Simulation summary

crystal; symmetry; case; method; remark; electron affinity [eV]
(11-20)-oriented Cd3STe2 surface; P3m1; 4.4 Å thin film; r2SCAN+D3(BJ)-ATM; -; 3.4
(010)-oriented Al2NP surface; Cm; 5.2 Å thin film; r²SCAN; -; 4.1
(010)-oriented Ag2SnSSe2 surface; Cmc2_1; 3.6 Å thin film; r2SCAN+rVV10; -; 4.1
(100)-oriented Sr2ZnNAs surface; P2_1/m; 13.0 Å thin film; PBEsol+U; -; 1.8
KZn4P3; R-3m; (11-20) surface, 10.0 Å film; r²SCAN; -; 3.3
(100)-oriented Cd2HgSSe2 surface; I-4m2; 6.4 Å thin film; HSE; -; 4.1
SiTe; C2; 2D sheet, 2 layers thick; r2SCAN+D3(BJ); -; 3.7
AcPtI; -; Br_{I} defect in a sheet, Br doping level: 25%; HSE; doubtful; 3.9
(11-20)-oriented SrZnSi surface; P6_3/mmc; 8.5 Å thin film; optB86b-vdW; -; 3.2
YAl3O6; -; (100) surface slab, approximately 10 Å thick, indexed in the unit cell of the ordered structure; DFT-LDA; -; 2.9
(010)-oriented Y4N2Te3 surface; C2/m; 4.0 Å thin film; HLE16; -; 3.7
SrYAuSe3; -; (010) surface slab, ca. 8 Å thick, in the ordered crystal's own setting, outermost Se sites occupied by Te; HISS+SOC; -; 3.8